| compound | space group | theory | volume [Å³/atom] |
|---|---|---|---|
| ordered Ba0.25Ca0.75S | Cmmm | PET-OMat-S (machine-learned potential) | 26.0 |